We ran HSEsol on a (110) slab of GaSn2Sb (I-42d) (6.7 Å thick film) (remark: doubtful: it includes the strain energy of another functional's geometry) and found that its surface energy is 0.65 J/m2.
We ran r²SCAN+SOC on a (010) slab of BaCu2P4 (Fddd) (10.0 Å thick film) (remark: doubtful: it includes the strain energy of another functional's geometry) and found that its surface energy is 0.76 J/m2.
We ran HSEsol on a (10-11) slab of Ta7Cr6 (R-3m) (8.4 Å thick film) (remark: doubtful: it includes the strain energy of another functional's geometry) and found that its surface energy is 3.44 J/m2.
When a (11-20) slab of ordered Cd0.8Zn0.2S0.2Te0.8 (R3m) (8.9 Å thick film) is calculated with DFT (PBEsol), the surface energy is 0.24 J/m2.